Calculated properties

interstitial H near the SiO2/Si0.75Ge0.25(110) interface, with Si0.75Ge0.25 strained to match Si, 8.5 Å into Si0.75Ge0.25 from interface 2, Si coordination 2 (charge +1) and 1 (charge -1)
functional: HISS
remark: one site in one model; shallow levels aren't counted
energetically favoured charge state with EF at the top of the Si0.75Ge0.25 valence band: 1 e
stable charge state at the CBM of Si0.75Ge0.25: -1 e

amorphous In-Ga-Zn oxide (In:Ga:Zn = 3:1:2), In atom (with a share of the trapped electrons; neighbours O at 2.13, 2.16, 2.23 and 2.34 Å; nearest metal Ga at 2.55 Å; 1.88 Å from the defect) at an O vacancy (charge 0; the missing O was bonded to 1 In, 1 Ga and 2 Zn; nearest metals Ga at 1.7 Å, In at 1.9 Å, Zn at 2.4 Å, Zn at 2.9 Å and Zn at 2.9 Å)
functional: LAK ΔSCF on r2SCAN geometries
remark: not checked against measurements; a learned potential made the glass; includes a lasting rearrangement of the glass
core-electron binding energy shift ΔCEBE of In 3d from the In mean in the defect-free film: 0.00 eV

SiMe4 adsorbed on fluorinated monoclinic HfO2(-111), with 18.3 F per nm², adsorbed as the whole molecule, 0.76 per square nanometre
functional: r2SCAN+rVV10
remark: the surface is metastable, as it has a lower form; a bond of the surface opens
sum of the net atomic Bader charges over the adsorbate: 0.06 e
ΔE_vac on adsorption: -0.15 eV

Σ3 (111)[1-10] symmetric tilt grain boundary in CsCl-type NiAl, T = 0 K, tension ⊥ GB, fixed transverse cell, 32-site bicrystal, min. width 4.0 Å, GB–GB distance 14 Å, E_cut = 450 eV
functional: r2SCAN
mean lateral stress (at the highest normal stress, tension positive): 11.7 GPa
shear stress on the boundary plane (at the highest normal stress): 0.0 GPa

amorphous SiO2 with 4.1 OH/nm², reaction C4H12NSi* + H2 → C4H13NSi + H* at a full inhibitor layer of bis(dimethylamino)dimethylsilane (bound by SiMe2(NMe2)2 + H* → SiC4H12N* + C2H7N; 2.1 per nm²), surface cell area 1.45 nm²
functional: r2SCAN+rVV10
remark: one patch of a glass that a learned potential made; the slab has a lower form
Si–H separation at the saddle point for the bond that forms: 1.82 angstrom
H–O separation at the saddle point for the bond that forms: 1.44 angstrom
H-H distance at the transition state, for a bond that the reaction breaks: 0.85 angstrom
Si–O separation at the saddle point for the bond that breaks: 2.34 angstrom
TS imaginary frequency (lower bound): 644 cm-1
zero-point energy correction to the transition-state energy relative to the separated reactants: 0.12 eV

ligand redistribution GeCl4(g) + AlH3(g) → GeHCl3(g) + AlH2Cl(g)
functional: r2SCAN-D4//ωB97X-D3(BJ)
remark: not checked against measurements; part of the path wasn't followed, so the barrier may be higher
enthalpy change from the separated reactants to the singlet activated complex at 298 K: -16.2 kJ/mol

gaseous Ru(CO)5, name: pentacarbonylruthenium
functional: B2GP-PLYP-D3(BJ)//ωB97X-D3(BJ)
remark: not checked against measurements
vertical ionization energy: 8.81 eV
adiabatic ionization energy (AIE): 7.87 eV
EA (adiabatic): 0.73 eV
vertical detachment energy of the anion: 1.97 eV

bare Cu(111), inhibitor layer of phenol (bound by phenol → C6H5O* + ½ H2), 1.48 nm² cell, 0.7 molecules per nm²
functional: r2SCAN+rVV10
work function Φ: 4.50 eV

melt-quenched amorphous InGaZnO4 (quench rate 270 K/ps), In atom (bonded to 6 O at 2.07 to 2.55 Å), defect-free, melt-quenched sample 3
functional: LAK on r2SCAN geometries
remark: such values missed their lab check, which had only other elements; a learned potential made the glass; the sign means little, as η is near 1
indium-115 quadrupolar coupling C_Q: 251 MHz

gas-phase dissociation tmeda⁺ → (CH3)2NCH2CH2N(CH2)CH3 + H⁺, parent molecule: tetramethylethylenediamine
functional: ωB97M-V//ωB97X-D3(BJ)
remark: not checked against measurements
fragmentation energy at 0 K: 10.11 eV

silicon (space group Fd-3m, #227), N_i at the 90° Shockley partial, Burgers vector 1/6⟨112⟩, line along ⟨110⟩, glide plane (111), core structure: glide set, with the double-period reconstruction, one defect per 15.4 Å of line
functional: r2SCAN
remark: this method missed its lab check
segregation energy to the dislocation for charge state 0, sign chosen so that positive means attraction: 1.72 eV
segregation energy to the dislocation for charge state +1, sign chosen so that positive means attraction: 1.71 eV
segregation energy to the dislocation for charge state -1, sign chosen so that positive means attraction: 1.53 eV

pristine anatase TiO2(101), ordered monolayer of the phosphonic acid C4H11O3P (R-PO(OH)2 → RPO3H* + H*, R = butyl, H* on a surface anion), molecular coverage 3.45 nm⁻², 2 per periodic cell
functional: r2SCAN+rVV10 on rev-vdW-DF2 geometries
remark: not checked against measurements
reaction energy per molecule relative to the uncoated surface and gas-phase molecules (negative = favorable): -2.65 eV

amorphous Al2O3 with 7.2 OH/nm², reaction SnCl4 → SnCl3* + Cl*, lateral cell area 1.11 nm², under 10 Pa of gas
functional: transition-state theory on HSE06-D3(BJ)//r2SCAN+rVV10
remark: r2SCAN+rVV10 missed its lab check on sticking probabilities; one patch of a glass that a learned potential made; other bonds change too; the product can fall back, so it assumes a further step that takes 1 s; the slab has a lower form; with estimated vibrations
log10 of the site-normalised net rate (s⁻¹) at 150 °C, parallel reactions not considered: -6.7
log10 of the site-normalised net rate (s⁻¹) at 250 °C, parallel reactions not considered: -5.7
log10 of the site-normalised net rate (s⁻¹) at 350 °C, parallel reactions not considered: -6.3
log10 of the site-normalised net rate (s⁻¹) at 450 °C, parallel reactions not considered: -7.5

Pt on Au(110) in pseudomorphic registry, 3 ML film
functional: r2SCAN+rVV10
remark: two layers have merged into one denser, buckled layer
work function Φ: 5.72 eV
minimum first-layer–substrate Au distance: 2.77 angstrom
net Bader charge per atom of the first layer: -0.04 e
absolute Hirshfeld spin moment per atom of the top layer: 0.00 Bohr magnetons
d-band centre of the outermost atomic layer, referenced to the Fermi energy: -2.41 eV

wurtzite AlN with In on 8.33% of the cation sites and Lu on 8.33% of the cation sites, stress-free, one quasi-random Al40In4Lu4N48 cell, single domain
functional: LDA
remark: not checked against measurements
stiffness coefficient C11: 342 GPa
stiffness coefficient C12: 142 GPa
stiffness coefficient C13: 118 GPa
stiffness coefficient C33: 320 GPa
stiffness coefficient C44: 98 GPa

single Ru adatom at the triangular-microfacet B-type step edge of Ru(0001), Al-substituted at every third edge site
functional: transition-state theory on r2SCAN+rVV10 with PBEsol's prefactor
remark: this method missed its lab check on barriers; the program warned about an electronic state; functionals disagree on its spin; the slab's magnetism may be an artefact; the added element's arrangement is assumed
k_edge per path for hopping along the step foot (T = 25 °C): 0.36 s⁻¹
k_edge per path for hopping along the step foot (T = 100 °C): 120 s⁻¹
k_edge per path for hopping along the step foot (T = 250 °C): 96000 s⁻¹
k_edge per path for hopping along the step foot (T = 400 °C): 3.8e+06 s⁻¹

scandium trialuminide (space group Pm-3m, #221), freestanding 1.02 nm thick membrane with (100) surface orientation, made, 5 atomic layers, Al-terminated on both sides, ordered Cl adlayer of 6 atoms/nm² on the top surface
functional: RPBE on rescaled r2SCAN geometries
remark: not checked against measurements
energy of adsorption per chlorine atom from 1/2 Cl2, negative when bound, neglecting zero-point vibrations: -2.06 eV

Se-doped wurtzite Zn0.67Mg0.33O (2.08% anion substitution), no applied stress, one SQS realization with cell contents Zn32Mg16O47Se
functional: LDA
remark: the same calculation in r2SCAN+rVV10 missed its lab check
in-plane optical dielectric constant (perpendicular to c): 4.12
ε∞ (E ∥ c): 4.21

hydroxylated bixbyite-type In2O3(111) (3.4 bridging OH nm⁻²), band of the O-H stretch of OH bonded to three In (one mode per cell) at the reacting site before the step O-H* + MoO2Cl2 → O-MoO2Cl* + HCl, 1.8 nm² surface cell
functional: r2SCAN+rVV10
mean length of the bonds involved in the stretch: 0.964 angstrom
Cartesian spring constant between the bonded atoms along the internuclear axis: 49.5 eV/Å²

HfCl4 adsorption on the bare tetragonal-phase SrTiO3(001) slab, SrO termination, adsorbed as the whole molecule, 0.83 per square nanometre
functional: r2SCAN+rVV10
remark: the real surface's reconstruction is left out; a bond of the surface opens
sum of the net atomic Bader charges over the adsorbate: -0.43 e
ΔE_vac on adsorption: 1.89 eV

missing O atom near the interface of amorphous HfO2 with amorphous InGaZnO4, 2.6 Å into the amorphous InGaZnO4 from interface 2, total charge 0, reaction: the O vacancy + H2 → 2 H on its cations
functional: HISS
remark: one path at one site in one model; not checked against measurements
EIS − E(site⁰) − E(H2, gas): 0.65 eV
energy of the transition state with respect to the neutral site plus free H2: 1.27 eV
FS energy referenced to the separated reactants, neutral site and gas-phase H2: -0.09 eV

adsorbate-free Si(001)-(2×1) strained biaxially by +1.5% in the surface plane, reaction Ga (second layer) + Si (top layer) → Ga (top layer) + Si (second layer) (direct exchange between the top two layers; the two bonded atoms swap places directly, with no adatom or vacancy to help), 2.44 nm² supercell
functional: r2SCAN+rVV10
remark: not checked against measurements; a bare dimer is flat rather than buckled in some state; on this stretched face a flat dimer may be lower
energy barrier: 1.54 eV
reverse activation barrier Ea(rev): 2.00 eV

the Σ17 (223)[1-10] symmetric tilt grain boundary in fcc Au
functional: r2SCAN
remark: not checked against measurements
work of separation from the relaxed surface energies of the pristine crystal: 1.62 J m⁻²
Griffith work of fracture of the perfect crystal on the boundary planes: 1.90 J m⁻²

W(CO)4(N2)⁻ formation through loss of neutral CO in DEA to gaseous W(CO)5(N2)
functional: PBE0-D3(BJ)//ωB97X-D3(BJ)
remark: not checked against measurements
reaction threshold energy from thermochemistry at 0 K: -0.11 eV